With DFT-r2SCAN, we obtain for SrTi2H6 [I41md] a net magnetization of 0.0 μB/atom.
With DFT-r2SCAN, we obtain for CoPd3Ge4 [Pm, #6] a net magnetization of 0.0 μB/atom.